DFT results

| crystal | symmetry | method | remark | maximum zone-center phonon frequency (no LO-TO splitting) [cm⁻¹] |
|---|---|---|---|---|
| BaTeF6 | C2/m | DFT (r2SCAN) | without LO-TO splitting | 548 |